c-boron phosphide, H_i defect, [defect] = 1×10²⁰ cm⁻³, q = -1, ignoring scattering from mobile carriers / HSE06 (partly with r2SCAN force constants) + T-matrix and Boltzmann transport (remark: the same calculation in r2SCAN missed its lab check on dopants that give free carriers; from a small supercell, whose images affect the defect strongly) / lattice thermal conductivity at 300 K with a boundary scattering length of 20 nm: 30.1 W m-1 K-1 / lattice thermal conductivity at 300 K with a boundary scattering length of 100 nm: 76.1 W m-1 K-1 / lattice thermal conductivity at 300 K with a boundary scattering length of 1000 nm: 168 W m-1 K-1
conversion of one adsorbed N2H4 to 2 adsorbed NH2 species on the iridium (111) surface precovered by NH at an areal density of 7.8 per nm², surface cell area 1.03 nm² / harmonic transition-state theory on r2SCAN+rVV10//rev-vdW-DF2 (remark: the same calculation in rev-vdW-DF2 missed its lab check on clean surfaces' barriers; the layer rearranges into a higher form than its reference, and a lower one may exist; the barrier may be too high, as the path starts above the reactants' lowest state) / log10 of the forward rate constant in s⁻¹ at 200 °C: 6.6 / log10 of the forward rate constant in s⁻¹ at 300 °C: 7.6 / log10 of the forward rate constant in s⁻¹ at 400 °C: 8.3
polar orthorhombic (Pca21) HfO2 with Zr on 50% of the cation sites, unstressed, disorder represented by a single Hf16Zr16O64 quasirandom cell / DFT (PBEsol) / a-axis lattice constant: 5.242 Å / unit-cell parameter b: 5.034 Å / lattice constant c: 5.056 Å
decomposition of SiF3N(CH3)2* into SiF2N(CH3)2* and F* over the Mo/Si-terminated (110) facet of MoSi2 in its tetragonal phase / rev-vdW-DF2 (remark: this method missed its lab check; DFT didn't follow the whole path) / Ea from the adsorbed reactant: 0.39 eV / transition-state energy referenced to the vapour-phase reactant: -0.34 eV
InGaZnO4 (P2/m), interstitial O, with its cations ordered, net spin 1 μB at charge +1 and 0 μB at charge 0 / HSE06 + one-dimensional multiphonon theory (remark: from an extrapolated curve; other routes probably dominate; such values missed their lab check badly, and real capture can be far faster) / hole-capture cross section of the 0 charge state at 300 K, direct multiphonon process: 6.5e-17 cm² / hole-capture cross section of the 0 charge state at 150 K, direct multiphonon process: 5.6e-17 cm² / hole-capture cross section of the 0 charge state at 450 K, direct multiphonon process: 6.8e-17 cm² / hole capture coefficient Cp at 300 K by direct multiphonon capture, initial charge state 0: 5.3e-10 cm³/s / Ea(σp) near 300 K, q = 0 before capture: 0.01 eV
gaseous SCl2⁺, doublet, cation of: sulfur dichloride / ωB97X-D3(BJ) / Hirshfeld charge q(S): 0.49 e / Hirshfeld net atomic charge on each chlorine: 0.26 e / Hirshfeld spin on S: 0.60 / per-atom Cl Hirshfeld spin population: 0.20
Re(0001) with 5.7 Cl per nm² on its terrace, etch step *ReCl2 + *Cl → ReCl3(g) (the Re is an adatom, and takes Cl from the terrace), 1.05 nm² cell / r2SCAN+rVV10 (remark: not checked against measurements) / activation energy barrier: 1.01 eV / reverse reaction barrier with the products still adsorbed: 0.37 eV
transition state for the gas-phase addition reaction VOCl3 + H2 → VH(OH)Cl3, via the spin-singlet route / ωB97X-D3(BJ) / unsigned imaginary frequency νi: 1635 cm-1 / r(V–H) for the extra bond linking the two reactants: 1.75 Å / V–H Mayer BO (additional inter-reactant bond): 0.25 / Σq_Hirshfeld (atoms of reactant 1): -0.14 e
polar orthorhombic (Pca21) HfO2 with Cd on 6.25% of the cation sites and compensating vacancies on 3.12% of the O sites, unstressed, disorder represented by a single Hf30Cd2O62 quasirandom cell / DFT (PBEsol) (remark: not checked against measurements) / bulk modulus K (VRH): 206 GPa / shear modulus (Voigt–Reuss–Hill average): 98 GPa
elementary step AlHI* + * → AlI* + H* on θ-CuAl2(001) with Al termination / r2SCAN+rVV10//rev-vdW-DF2 (remark: the same calculation in rev-vdW-DF2 missed its lab check) / Ea from the adsorbed reactant: 0.62 eV
SiF3CH3* → SiF2CH3* + F* on Mo(110) / RPBE//rev-vdW-DF2 (remark: DFT didn't follow the whole path) / transition-state energy referenced to the vapour-phase reactant: 0.93 eV
amorphous In-Ga-Zn-O (In:Ga:Zn = 2:1:1), O atom (bonded to 1 In, 1 Ga and 1 Zn; to 2 In, 1 Ga and 1 Zn without the defect; 3.18 Å from the defect) at an O vacancy holding one H (charge +1; as H on metal; the missing O was bonded to 3 In and 1 Zn; nearest metals Zn at 1.9 Å, In at 2.2 Å, In at 2.4 Å, In at 2.6 Å and In at 3.5 Å) / r2SCAN meta-GGA (remark: not checked against measurements; a learned potential made the glass; without the cell's charged background, about 0.2 eV higher per unit of positive charge; with the core hole its sign may differ) / initial-state contribution to the O 1s binding energy shift from the average over O atoms in the defect-free film: 0.59 eV / defect-induced initial-state shift in the O 1s binding energy of the same atom: -0.14 eV
gas-phase reaction [Sc(OMe)3]2 → 2 Sc(OMe)3 / r2SCAN-D4//PBE0-D3(BJ) (remark: not checked against measurements) / dissociation enthalpy (T = 298 K): 249.4 kJ mol⁻¹
wurtzite AlN with Mg on 8.33% of the cation sites and O on 8.33% of the anion sites, stress-free, one quasi-random Al44Mg4N44O4 cell, single domain / DFT (PBEsol) (remark: not checked against measurements) / piezoelectric tensor component e33: 1.67 C/m² / piezoelectric tensor component e31: -0.66 C/m² / piezoelectric tensor component e15: -0.35 C/m² / e31,f piezoelectric coefficient of a substrate-clamped film: -1.22 C/m²
amorphous In-Ga-Zn-O (In:Ga:Zn = 2:3:1), Ga atom (neighbours O at 1.84, 1.85, 1.89 and 1.92 Å; nearest metal Zn at 3.03 Å; 4.39 Å from the defect) at an O vacancy (charge +1; the missing O was bonded to 1 In and 2 Ga; nearest metals Ga at 1.8 Å, Ga at 2.0 Å, In at 2.3 Å, Ga at 3.4 Å and Zn at 3.6 Å) / HSE06 on r2SCAN geometries (remark: not checked against measurements; a learned potential made the glass; this method's Ga and In couplings were 30 to 70% too small in two measured radicals; the isotropic part lacks core polarization; this form is never the stable one in HSE06) / Fermi contact term of the ⁶⁹Ga nucleus: 75.0 MHz / smallest-magnitude ⁶⁹Ga A-tensor principal value: 72.4 MHz / intermediate-magnitude principal value of the ⁶⁹Ga hyperfine tensor: 72.6 MHz / largest-magnitude principal value of the ⁶⁹Ga hyperfine tensor: 80.0 MHz
surface-hydroxylated bixbyite-structured Y2O3(111) bearing 3.1 bridge-bonded OH per nm², Cl atom (in Cl3Hf; bonded to Hf, and to Y of the surface) of the adsorbed product of the step O-H* + HfCl4 → O-HfCl3* + HCl, adsorption density 0.52 nm⁻² / r2SCAN ΔSCF on r2SCAN+rVV10 geometries (remark: its lab check passed, but had no case like this; the product may have lower forms) / binding energy Eb of the chlorine 2p3/2 level with respect to the vacuum level of the surface without adsorbates (calibrated to one measured line): 202.83 eV
clean Ru(0001) surface after addition of 1.3 Cl/nm², recoil ejection of Cl from the surface, 0.76 nm² slab at 0 K, outermost Cl launched along the outward normal, 3 bonds to substrate Ru / r2SCAN molecular dynamics (remark: this method missed its lab check on differences between elements' cohesive energies; from the kinematics of one elastic head-on hit from behind, so not a sputtering threshold) / lowest helium ion kinetic energy that can impart the threshold recoil: 10.8 eV / lowest neon ion kinetic energy that can impart the threshold recoil: 4.26 eV / lowest argon ion kinetic energy that can impart the threshold recoil: 3.95 eV / lowest krypton ion kinetic energy that can impart the threshold recoil: 4.71 eV / lowest xenon ion kinetic energy that can impart the threshold recoil: 5.88 eV / electron energy at which the maximum energy transfer T_max equals the threshold recoil energy: 60.1 keV
amorphous Si3N4 with 4.3×10¹⁴ cm⁻² NH2 and 4.3×10¹⁴ cm⁻² NH, tetrakis(dimethylamido)hafnium adsorbed on a full inhibitor layer of 1,2,4-triazole (bound by triazole + NH2* → C2H2N3* + NH3; 3.4 per nm²), less one molecule per cell,, 1.16 nm² periodic slab, gas held at 10 Pa / transition-state theory on HSE06-D3(BJ)//r2SCAN+rVV10 (remark: not checked against measurements; one patch of a glass that a learned potential made; the slab has a lower form; with estimated vibrations) / log10(equilibrium coverage) of the molecularly adsorbed species at 250 °C, as a fraction of sites and with reactions neglected: -7.7
wurtzite AlN (P63mc), interstitial P / HSE06 hybrid DFT / shortest P–N bond length, q = +5: 1.65 Å / shortest P–N bond length, q = +3: 1.72 Å / shortest P–N bond length, q = +1: 1.72 Å / shortest P–N bond length, q = 0: 1.65 Å / shortest P–N bond length, q = -1: 1.72 Å
Si0.5Ge0.5(100)-(2×1) surface, each dimer atom capped by one Cl, etch step (*Ge)(*GeCl)(*Si)SiCl + HCl(g) → (*Ge)(*GeCl)SiCl2 + *SiH (HCl breaking the Si-Si back bond), 1.22 nm² surface cell / r2SCAN+rVV10 (remark: this method missed its lab check on barriers; one random arrangement of the alloy) / barrier height measured from the adsorbed state: 1.63 eV / apparent activation barrier relative to the separated reactants: 1.46 eV / activation energy of the reverse reaction: 1.56 eV / overall barrier height, max(Ej − Ei) for state j after state i: 1.63 eV
tungsten trioxide (WO3) (P21/c), Ru_W defect / r2SCAN meta-GGA (remark: the spin is unsure) / Ru local moment for q = 0 (PAW sphere): 1.12 μB / Ru local moment for q = -1 (PAW sphere): 1.73 μB / Ru local moment for q = -2 (PAW sphere): 1.27 μB
gas-phase dissociative ionization e⁻ + SeMe(iPr) → Se(iPr) + CH3⁺ + 2 e⁻ / ωB97M-V//ωB97X-D3(BJ) (remark: not checked against measurements) / 0 K thermochemical limit for the reaction: 12.36 eV
4H-silicon carbide, H_i–N_C complex, C(k) site, total magnetization 0 μ_B (q = +2) and 1 μ_B (q = +1) / r2SCAN meta-GGA (remark: a lower electronic state was found; it has rearranged away from the named sites; one charge is never the lowest (negative U); the pair isn't bound at some charges; one vibration describes it poorly; the carrier changes its orbital on the way; from an extrapolated curve; such barriers missed their lab check, and real ones can be far lower) / nonradiative electron capture barrier in the Marcus approximation, charge state +2 before capture: 0.10 eV / activation barrier for capture of a hole at charge +1, Marcus model: 0.04 eV
MoO(HCl)(NH2)Cl3 on Mo/N-terminated β-Mo2N(001) / optB88-vdW//rev-vdW-DF2 (remark: the same calculation in rev-vdW-DF2 missed its lab check; some starts fell apart, so it may be short-lived) / formation energy referenced to solid Mo and gas-phase HCl, NH3, H2O and H2: -5.54 eV